DFT results

SiGe₂N₄ in Imma; DFT-PBEsol; Si₃N₄–Ge₃N₄ mixing energy (Fd3̄m endmembers as reference) -2.068 meV per atom